Computed values

compound & case & method & remark & result \\
\hline
association complex formed by NbI$_{5}$ and AlH$_{3}$ in the gas phase before they exchange ligands to yield NbHI$_{4}$ and AlH$_{2}$I & singlet state & ωB97X-D3(BJ) & - & entropy change from the isolated reactants at 298 K and 1 bar -129.8 J/(mol K); net charge of the first reactant fragment from Hirshfeld population analysis 0.33 e \\
reaction WCl$_{4}$(NH$_{2}$)(g) + e⁻ → WCl$_{4}$(g) + NH$_{2}$⁺(g) + 2e⁻ & - & ωB97M-V//ωB97X-D3(BJ) & not checked against measurements & 0 K thermochemical threshold energy 14.15 eV \\